Simulation summary

formula & symmetry & case & functional & remark & result \\
\hline
scheelite SrWO4 & I41/a & Ir substituting for W, 1 in 4 & DFT (LDA) & - & net spin magnetic moment per cell 1 μ_B; largest local spin magnetic moment μ_spin 0.418 μ_B \\
FrPbCO3F & P-6m2 & (11-20) face, thickness t = 10.8 Å & r²SCAN+rVV10 & doubtful: the cells may differ in a second way, such as a distortion that only some of them made, so their differences needn't come from the stated change & surface energy 0.3 J/m^2 \\
2H-BaNiO3 & P63/mmc & Ti substituting for Ni, 1 in 6 & DFT-r2SCAN & - & substitution energy -6.6 eV \\
BaPdS2 & - & (110) film, about 11 Å thick & DFT-HSE06 & - & theoretical minimum direct band gap 1.536 eV \\
Sr3Ta4O12 & Im-3 & substitutional zirconium impurity at the strontium site, substituted fraction x = 1/6 & vdW-DF2 & doubtful: it includes the strain energy of another functional's geometry & substitution energy 4.3 eV \\
SrMg4Ga2 & Cmmm & (100) surface, 4.5 Å film & DFT-HSE06 & doubtful & E_vac − E_F 3.0 eV \\
ULa2O6 & P-3m1 & - & SevenNet-0 (machine-learned potential) & - & V/N 15 Å³/atom \\
Pd4AuZn5 & P4/mmm & (110) face, thickness t = 4.1 Å & optB88-vdW & - & E_vac − E_F 4.8 eV \\